Calculations on Mo2SSe2Te in P21/m with r²SCAN+D3(BJ) yield a calculated band-gap energy of 0.95 eV. Calculations on neutral antisite Mg on the Zn sublattice (Mg_Zn) (site 1 of 4) in MgZn4O5 in Cm (supercell size: 30 atoms, reference: pure elements) with GGA-PBE yield a defect formation enthalpy ΔHf of -2.45 eV. Calculations on Ga4Al3BN4As4 in P3m1 with PET-OMat-S (machine-learned potential) yield a ΔHf of -0.22 eV per atom. Calculations on a sheet of Bi2InSbTe6 in Pm (number of layers: 2) with HSE06 yield a calculated band-gap energy of 0.52 eV. With PET-OMat-S (machine-learned potential), we obtain for AlWCN in P3m1 (remark: without LO-TO splitting) a highest-frequency Γ mode without LO–TO splitting of 724 1/cm. Calculations on a HfZrTiN3(010) slab in Imm2 (6.7 Å thick film) with GGA-PBE yield a specific surface energy of 1.33 J m⁻². With rev-vdW-DF2, we obtain for neutral interstitial Cd (Cd_i) in CdZnSe2 in R3m (supercell size: 28 atoms, reference: pure elements) (remark: doubtful: it includes the strain energy of another functional's geometry) a defect formation enthalpy ΔHf of 2.21 eV. With LDA, we obtain for a Cd2ZnSeTe2(010) slab in Imm2 (8.7 Å thick film) an ionization potential of 5.33 eV.